Simulation summary

Q: What does HSE12s give for FeCoMn (Pnma, #62) (+2% uniaxial strain parallel to [010])?
A: The theoretical band gap is 0.00 eV.